| crystal | space group | case | functional | remark | result |
|---|---|---|---|---|---|
| SiO$_2$ | C2/c | -2.25% (001) biaxial strain, out-of-plane dimension fixed | DFT-PBE | doubtful | hole mass (harmonic mean over directions) 2.748 m_e |
| Sc2InAlN4 | I-4m2 | - | DFT-PBEsol | - | hole mass (harmonic mean over directions) 0.662 m_e |
| yttrium scandium indium nitride YSc$_2$In$_2$N$_5$ | Imm2 | +2% (001) biaxial strain, out-of-plane dimension fixed | optB88-vdW | - | hole mass (harmonic mean over directions) 0.293 m_e |
| Zn$_6$S$_2$Se$_3$Te | P3m1 | [0001]–[1$\bar{1}$00] shear strain: +1.5% | PBE+D3(BJ)+U | - | hole mass (harmonic mean over directions) 0.320 m_e |
| HfSi2O6 | C222 | - | DFT-PBE | doubtful | hole mass (harmonic mean over directions) 2.050 m_e |
| KFeTe2 | C2/c | - | DFT-r2SCAN | - | hole mass (harmonic mean over directions) 0.765 m_e; largest spin moment on one atom 3.113 μB |
| Rb2GeSe3 | C2/m | -2.4% uniaxial strain along [001] | DFT (LDA) | - | hole mass (harmonic mean over directions) 1.310 m_e |
| Sc4AlBN6 | P3m1 | on the lattice of Ga4AlBN6 | DFT-PBEsol | - | hole mass (harmonic mean over directions) 2.082 m_e |
| InGaScAlO6 | Cm | -1.5% biaxial strain in the (001) plane | DFT-PBEsol | doubtful | hole mass (harmonic mean over directions) 4.073 m_e |
| SnPbHf2O6 | Amm2 | +1% biaxial strain in the (010) plane | GLLB-SC | doubtful | hole mass (harmonic mean over directions) 0.748 m_e |
| ordered Sc$_{0.5}$In$_{0.5}$N | Fd$\bar{3}$m | - | PW91 | - | hole mass (harmonic mean over directions) 0.644 m_e |
| hafnon (HfSiO$_4$) | - | - | DFT-PBE | - | hole mass (harmonic mean over directions) 2.376 m_e |
| ScNbO4 | Cmmm | +1.2% biaxial strain in the (010) plane | DFT-PBE | - | hole mass (harmonic mean over directions) 2.159 m_e; energy relative to the unstrained cell 5.548 meV/atom; mean in-plane stress, positive in tension 6.208 GPa |
| H2TaNbO6 | R32 | - | DFT (LDA) | - | hole mass (harmonic mean over directions) 0.738 m_e |
| magnesium lanthanum oxide MgLa$_2$O$_4$ | I4/mmm | - | DFT (LDA) | - | hole mass (harmonic mean over directions) 1.798 m_e |
| barium strontium titanium oxide Ba$_2$SrTi$_3$O$_9$ | P4mm | +1.6% (001) biaxial strain | DFT-PBEsol | doubtful | hole mass (harmonic mean over directions) 1.201 m_e |
| ordered GaSe$_{0.75}$S$_{0.25}$ | P3m1 | [11$\bar{2}$0]–[0001] shear strain: +3.6% | rev-vdW-DF2 | - | hole mass (harmonic mean over directions) 0.238 m_e; energy relative to the unstrained cell 0.860 meV/atom; shear stress 0.318 GPa |
| SbPbPO$_6$ | P312 | - | mBJ | - | hole mass (harmonic mean over directions) 0.730 m_e |
| alpha-MgSO$_4$ | - | -1% (001) biaxial strain | rev-vdW-DF2 | doubtful | hole mass (harmonic mean over directions) 1.980 m_e |
| ordered W$_{0.5}$Mo$_{0.5}$S$_{1.5}$Se$_{0.5}$ | Cm | - | GFN1-xTB (tight binding) | doubtful: it relaxed to a cell whose proportions differ from the given one's by over 8% | hole mass (harmonic mean over directions) 0.818 m_e |
| ordered GaTe$_{0.25}$Se$_{0.5}$S$_{0.25}$ | - | ultrathin sheet | GLLB-SC | - | hole mass (harmonic mean over directions) 0.230 m_e |
| ZrMg$_2$SiO$_6$ | R3 | - | DFT-r2SCAN | doubtful | hole mass (harmonic mean over directions) 2.492 m_e |
| ordered Na$_{0.5}$K$_{0.5}$TaO$_3$ | R3 | pressurized to 2 GPa | DFT-PBEsol | doubtful | hole mass (harmonic mean over directions) 1.851 m_e |
| lead zinc oxide PbZnO$_2$ | P4/nmm | +2% (001) biaxial strain | DFT-r2SCAN | - | hole mass (harmonic mean over directions) 0.775 m_e |